Simulation summary

According to HSE06, Na3LiH4S4 (space group P1) has a calculated VBM–CBM gap of 4.4 eV. According to MACE-MPA-0 (machine-learned potential), D022 TaPt3 (space group I4/mmm) has an elastic modulus C44 of 147.2 GPa, a VRH Poisson's ratio of 0.331, a polycrystalline P-wave velocity of 4.732 km s⁻¹, a vt (polycrystal) of 2.379 km s⁻¹ and an elastic Debye temperature θD of 315.9 K.